NiAgAl$_{2}$(110) surface [P4/mmm], film 6.1 angstroms in thickness; r2SCAN meta-GGA; surface formation energy 1.29 J/m^2
TaPt(101) surface [P4/mmm], film 4.6 angstroms in thickness; MGGAC; E$_{vac}$ − E$_{F}$ 4.77 eV
PdTeI2 [P21/m]; DFT-LDA; D(E) averaged from about 0.4 eV below to about 0.4 eV above E$_{F}$ 0.234 states/eV per atom
La5Sn3Br [P63/mcm], neutral Sn vacancy, 36-atom cell, from the pure elements; r²SCAN+SOC (remark: doubtful: it includes the strain energy of another functional's geometry); formation energy E$_{f}$ 3.29 eV
arsenic(III) oxide (As$_{2}$O$_{3}$) [C2], atomically thin sheet, 1 ML; DFT-LDA; average electron effective mass 2.55 m₀
CuInS2 [Pnma], (110) surface, 9.2 Å film; HSE06 hybrid DFT; average nearest-neighbor distance 2.305 angstrom; distance between the top and bottom atomic planes of the slab 10.36 angstrom; shortest interatomic distance 2.139 angstrom
CsPrS$_{2}$ [R-3m]; PET-OMat-S (machine-learned potential); volume per atom 32.2 Å³/atom
Sc$_{4}$Sb$_{2}$PS [Cmmm]; LAK; D(E) averaged from about 0.4 eV below to about 0.4 eV above E$_{F}$ 0.316 states/eV per atom